{"formula": "β-silicon nitride", "case": "Gd-on-Si substitution", "xc": "DFT (r2SCAN)", "Bader charge of the Gd atom (defect charge 0) [e]": 2.00, "Bader charge of the Gd atom (defect charge -1) [e]": 1.94}